DFT results

bcc Fe, (110) facet, d_slab = 5.9 Å by GGA-PBEsol => surface energy γ 2.95 J/m2 [measured: Fe (δ, Im-3m): mean surface energy 2.08 J/m² (at the melting point)]
ordered Hf0.5Ti0.5O2 in P2/c, No. 13, (001) facet, d_slab = 7.6 Å by GGA-PBE (remark: doubtful: it includes the strain energy of another functional's geometry) => surface energy γ 1.02 J/m2
ordered TlCl0.5Br0.5 in R-3m, No. 166, (11-20) facet, d_slab = 4.5 Å by vdW-DF-C09 => surface energy γ 0.24 J/m2
Mn3Ir in P6_3/mmc, No. 194, (10-10) facet, d_slab = 4.5 Å by SevenNet-l3i5 (machine-learned potential) => surface energy γ 2.16 J/m2
ordered AlAs0.2Sb0.8 in R3m, No. 160, (11-20) facet, d_slab = 6.4 Å by PET-OMat-S (machine-learned potential) => surface energy γ 0.56 J/m2
wurtzite AlP in P63mc, (11-20) surface, 9.7 Å film by GGA-PBEsol => surface energy γ 0.91 J/m2
ScCuP2 in P4/nmm, No. 129, (100) facet, d_slab = 7.2 Å by GGA-PBE => surface energy γ 1.30 J/m2
ordered Cd0.5Hg0.5Te in P3m1, No. 156, (11-20) facet, d_slab = 4.6 Å by AM05 => surface energy γ 0.19 J/m2